Calculated properties

compound, symmetry, system, functional, remark, result
monoclinic Ge4SSe2Te, Pm, -, GGA-PBEsol, -, orientationally averaged effective hole mass (harmonic average) 0.521 m_0
I2SSb2Se, -, "ultrathin sheet, isotropic in-plane strain of +1.5%", PBE+D3(BJ), doubtful, orientationally averaged effective hole mass (harmonic average) 2.674 m_0
Ta2O5, Cm, +1.5% shear strain between [001] and [010], LAK, -, orientationally averaged effective hole mass (harmonic average) 2.317 m_0
monoclinic Ge5Si4Sn, Cm, -, GLLB-SC, -, orientationally averaged effective hole mass (harmonic average) 0.122 m_0
trigonal scandium indium gallium oxide (Sc2InGaO6), P-3m1, +0.8% (0001) biaxial strain, GGA-PBEsol, -, orientationally averaged effective hole mass (harmonic average) 0.663 m_0; E_strain 1.871 meV/atom; avg. in-plane stress (+ = tension) 3.168 GPa
rhombohedral Ge3N8Sn3, R-3m, +2.25% (0001) biaxial strain, PBE+D3(BJ), doubtful, orientationally averaged effective hole mass (harmonic average) 1.062 m_0
dibismuth tritelluride (Bi2Te3), -, "ultrathin sheet, +3% uniaxial strain along the shortest lattice vector, other dimensions fixed", GLLB-SC, -, orientationally averaged effective hole mass (harmonic average) 0.385 m_0
rhombohedral yttrium lutetium scandium oxide (YLu2ScO6), R3, +0.5% (11-20) biaxial strain, GGA-PBEsol, doubtful, orientationally averaged effective hole mass (harmonic average) 1.210 m_0
orthorhombic SSeTe2Zn4, Amm2, -, GGA-PBEsol, -, orientationally averaged effective hole mass (harmonic average) 0.202 m_0
wurtzite lithium iodide, -, -, GGA-PBE, -, orientationally averaged effective hole mass (harmonic average) 0.920 m_0
trigonal SSe5Sn3, P3m1, -, optB88-vdW, -, orientationally averaged effective hole mass (harmonic average) 0.553 m_0; G_Hill 17.71 GPa; aggregate Young's modulus Y (VRH) 44.90 GPa; c11 96.47 GPa; c12 27.09 GPa
orthorhombic indium gallium aluminum nitride (InGaAlN3), Cmc21, -, PW91, doubtful, orientationally averaged effective hole mass (harmonic average) 0.545 m_0
rhombohedral sodium yttrium iron oxide (NaY2FeO6), R-3, -, LDA, doubtful, orientationally averaged effective hole mass (harmonic average) 0.891 m_0
trigonal strontium hafnium tin oxide (Sr3Hf2SnO9), P-3m1, +1.6% (0001) biaxial strain, WC, -, orientationally averaged effective hole mass (harmonic average) 1.206 m_0
trigonal Ga4S3Se, P3m1, +0.5% (0001) biaxial strain, PBE+D3(BJ), -, orientationally averaged effective hole mass (harmonic average) 0.350 m_0; E_strain 0.278 meV/atom; avg. in-plane stress (+ = tension) 0.616 GPa
trigonal scandium indium gallium nitride (ScInGaN3), P3m1, -2.4% (10-10) biaxial strain, WC, doubtful, orientationally averaged effective hole mass (harmonic average) 0.668 m_0
tetragonal Mg4SeTe3, P-4m2, -, GGA-PBEsol, -, orientationally averaged effective hole mass (harmonic average) 0.445 m_0; G_Hill 12.26 GPa; aggregate Young's modulus Y (VRH) 33.28 GPa; c11 59.68 GPa; c12 24.33 GPa
Cu2Cd3P10, R3m, "+1% uniaxial strain along [1-100], other dimensions held", GGA-PBEsol, -, orientationally averaged effective hole mass (harmonic average) 0.314 m_0; E_strain 0.876 meV/atom; tension-positive uniaxial stress 1.573 GPa
tetragonal CsF6NaRbSc, P42/mmc, -, GGA-PBEsol, doubtful, orientationally averaged effective hole mass (harmonic average) 3.617 m_0
trigonal In4SSe3, P3m1, -, r2SCAN+D4, -, orientationally averaged effective hole mass (harmonic average) 0.268 m_0
hexagonal indium aluminum oxide (InAlO3), P63/mmc, +0.75% (0001) biaxial strain, GGA-PBEsol, -, orientationally averaged effective hole mass (harmonic average) 1.403 m_0; E_strain 1.086 meV/atom; avg. in-plane stress (+ = tension) 2.359 GPa
rhombohedral scandium indium gallium selenide (Sc2InGaSe6), R3, -2% (0001) biaxial strain, GLLB-SC, -, orientationally averaged effective hole mass (harmonic average) 0.677 m_0
rhombohedral yttrium sesquioxide (Y2O3), R-3c, -1.5% (0001) biaxial strain, GLLB-SC, doubtful, orientationally averaged effective hole mass (harmonic average) 1.860 m_0
cubic SrZrO3, Pm-3m, -, optB88-vdW, doubtful, orientationally averaged effective hole mass (harmonic average) 1.262 m_0